DFT results

Q: What does r2SCAN meta-GGA give for an O atom (bonded to 1 Ga and 2 Zn at 1.77 to 1.91 Å) in InGaZnO4 (amorphous, quench rate = 270 K/ps) (defect-free, quenched sample 5) (remark: such values missed their lab check; a learned potential made the glass)?
A: The ¹⁷O C_Q is 4.04 MHz and the asymmetry parameter η of the electric field gradient tensor is 0.88.